Simulation summary

## BaSr₂Tl₃Sn₃H₃ [No. 146]
rSCAN results
remark: doubtful: it includes the strain energy of another functional's geometry
energy of formation: -0.36 eV per atom

## In₂AuSn₂ [No. 156]
DFT-PBEsol results
energy of formation: -0.07 eV per atom

## NbTiMoS6 [P3m1]
r2SCAN+rVV10 results
energy of formation: -1.25 eV per atom

## VCu [No. 123]
DFT-HSE06 results
energy of formation: 0.20 eV per atom

## CuInSb [No. 11]
DFT (LDA) results
remark: doubtful: it includes the strain energy of another functional's geometry
energy of formation: 0.09 eV per atom

## AgGeSiP₃ [No. 8]
PET-OMAD-S (machine-learned potential) results
energy of formation: -0.07 eV per atom

## MoCu₃ [No. 47]
r2SCAN+rVV10 results
energy of formation: 0.25 eV per atom

## Sr₂IrRhN₂ [No. 47]
DFT-r2SCAN results
energy of formation: -0.70 eV per atom

## La₂ScAlO₆ [No. 148]
DFT-PBEsol results
energy of formation: -3.49 eV per atom

## NbPt₃ [No. 123]
BEEF-vdW results
energy of formation: -0.43 eV per atom

## CaMgAu2 [P4/mmm]
AM05 results
energy of formation: -0.66 eV per atom

## Rh₂LiSi₂ [No. 127]
DFT-PBEsol results
energy of formation: -0.81 eV per atom

## RaSr₂Se₃ [No. 164]
r2SCAN+D3(BJ)-ATM results
energy of formation: -2.34 eV per atom

## ZrPtNiZn [No. 119]
DFT-HSE06 results
energy of formation: -0.70 eV per atom

## CdB₂PbO₆ [No. 148]
GAM results
remark: doubtful: it includes the strain energy of another functional's geometry
energy of formation: -1.49 eV per atom

## CaMgSb [No. 139]
DFT-PBEsol results
energy of formation: -0.77 eV per atom

## CsTl₂TaO₄ [No. 8]
DFT-r2SCAN results
energy of formation: -2.00 eV per atom

## In₂Al₂SbAs₃ [No. 8]
PET-OMat-S (machine-learned potential) results
energy of formation: -0.28 eV per atom

## Mg5CdS3Se3 [Pmm2]
PET-OMat-S (machine-learned potential) results
energy of formation: -1.17 eV per atom

## SrLaRh₂N₂ [No. 115]
DFT-HSE06 results
energy of formation: -0.79 eV per atom

## Sr₄P₃N [No. 8]
DFT-PBEsol results
energy of formation: -0.79 eV per atom

## Nb₂Al [No. 139]
RPA@r2SCAN results
energy of formation: -0.19 eV per atom

## CsMg₂Cd₂P₃ [No. 166]
r2SCAN+rVV10 results
energy of formation: -0.56 eV per atom

## CaZnLaAg [No. 99]
DFT-PBEsol results
energy of formation: -0.25 eV per atom